Within r2SCAN meta-GGA, (V_O + F) near the interface of amorphous SiO<sub>2</sub> with overlying orthorhombic HfO<sub>2</sub>(100) (in o-HfO<sub>2</sub>, 0.7 Å away from interface 1) (remark: one site in one model; shallow levels aren't counted) is found to have a stable charge across the gap of orthorhombic HfO2 of 1 e.